Task: estimate the r2SCAN shifted to the HSE06 gap result for Ag3 As2 O8 [P1, No. 1].
Answer: refractive index at 589 nm (at 3° from a) 2.83, refractive index at 589 nm (at 18° from c) 2.81 and refractive index at 589 nm (at 23° from b) 3.25

Q: What does r2SCAN meta-GGA give for Ga1 Pd6 Sc5 [Immm, No. 71]?
A: The interband ε2 (0.5 eV) is 114, the interband ε2 (0.75 eV) is 47, the interband ε2 (1 eV) is 23, the interband ε2 (1.25 eV) is 13, the interband ε2 (1.5 eV) is 8.7 and the interband ε2 (2 eV) is 6.2.

Q: What does r2SCAN+rVV10 give for Ag2 Se3 Sn1 [Cmc21, No. 36]?
A: The elastic constant (C44) is 8.6 GPa, the elastic constant (C55) is 9.7 GPa and the elastic constant (C66) is 9.2 GPa.

Q: What does r2SCAN meta-GGA give for Cu3 Ga8 Mg3 [Immm, No. 71]?
A: The volume is 16.3 Å³/atom.

Q: What does r2SCAN+rVV10 give for La6CBi3 [P21/c]?
A: The mean Bader charge (La) is 1.18 e, the mean Bader charge (C) is -2.09 e and the mean Bader charge (Bi) is -1.65 e.

Q: What does r2SCAN meta-GGA give for Cu8 Ga1 Ge2 [Immm, No. 71]?
A: The permittivity at 633 nm (ε1) is -9.8 and the permittivity at 633 nm (ε2) is 8.2.

Task: estimate the r2SCAN+rVV10 result for La3 N2 [P-3m1, No. 164].
Answer: bulk modulus 62 GPa

Task: estimate the r2SCAN meta-GGA result for Mn3 Ta2 Ti3 [Immm, No. 71].
Answer: nearest neighbours (Ti–Mn) 2.60 Å and nearest neighbours (Ta–Ta) 2.72 Å